Simulation summary

r2SCAN on HSE06 geometries gives a substitutional Cu atom (Cu_Ge) in Ge-I (at the measured lattice, charge 0, spin 1/2, about Cs symmetry, nucleus: Cu with 4 Ge at 2.30 to 2.38 Å, part of the defect and with the most spin) (remark: not checked against measurements; probably depends on the cell's size; sensitive to the k-mesh; rough, as it's sensitive to the k-mesh) an e²Qq/h for ⁶³Cu of 37.7 MHz.

DD-PBE0 on HSE06 geometries gives the Ga–Cu complex (Ga_Al–Cuᵢ) in sapphire (Al₂O₃) (charge +3, spin 1, about C1 symmetry, nucleus: Cu with 6 O at 1.90 to 1.92 Å and 1 Al at 2.28 Å, part of the defect and with the most spin) (remark: not checked against measurements) an e²Qq/h for ⁶³Cu of 4.33 MHz.